Calculated properties

NbTaTi₂C₄(110) surface (P4mm, #99), 4.4 Å film
functional: r²SCAN+SOC
computed energy gap: 0.00 eV

Ru₂GdB₂(010) surface (Fddd, #70), 8.9 Å film
functional: PBEsol
DOS within ~0.2 eV of EF: 0.589 states/eV per atom
spin polarization around the Fermi energy: -0.01 %
maximum site-projected spin moment: 6.936 μB

In₃Pd₂Ca₃Ge(101̄0) surface (P6̄2m, #189), 19.7 Å film
functional: vdW-DF-cx
remark: doubtful: it includes the strain energy of another functional's geometry
γ_surf: 1.08 J/m^2

CuAgLa₂(100) surface (Pmn2₁, #31), 4.7 Å film
functional: HSE06
DOS within ~0.2 eV of EF: 0.852 states/eV per atom

AlCo₂U₂ (P4/mbm, #127)
functional: PBEsol
cell volume per atom: 16.4 Å³/atom

CoW₂Mo₃Ta₆ (Immm, #71)
functional: r2SCAN
computed energy gap: 0.00 eV

NiAgCu2 (P4/mmm), neutral Cu vacancy, 32-atom cell
functional: MS0
DOS within ~0.4 eV of EF: 0.762 states/eV per atom

Sn₄Pb₂S₃Se₃(110) surface (P2/m, #10), 10.8 Å film
functional: PBEsol
conduction band minimum below the vacuum level: 4.36 eV

Au₂KRbS₂ (Amm2, #38), As substitutional on S (6-fold site), 1 in 8
functional: PBEsol
total magnetization of the cell: 1 μB
maximum site-projected spin moment: 0.290 μB

GaNbF₆ (R3̄, #148), vanadium substitutional on Nb, 1 in 4
functional: HSE06
computed gap between the highest occupied and lowest unoccupied levels: 2.116 eV

MoTiC₂ (R3m, #160), Si substitutional on C (site 2 of 2), 3.85% Si
functional: PBEsol
DOS within ~0.4 eV of EF: 0.123 states/eV per atom

BiInMg₁₄ (P6̄m2, #187), neutral interstitial In, 48-atom cell
functional: HSEsol
DOS within ~0.4 eV of EF: 0.369 states/eV per atom

NaKCsI₃ (C2/m, #12)
functional: HSE06
computed energy gap: 4.57 eV

La2YNi2B2N3 (I4/mmm), (100) surface, 3.6 Å film
functional: HISS
remark: doubtful: it includes the strain energy of another functional's geometry
γ_surf: 1.45 J/m^2

Sc3ZrO (Cm), neutral Zr vacancy (13-fold site), 30-atom cell, from the pure elements
functional: PBEsol
defect formation energy: 2.08 eV

HfSeH₂ (R3̄m, #166), isolated sheet, 1 layer
functional: rev-vdW-DF2
ionization potential: 5.71 eV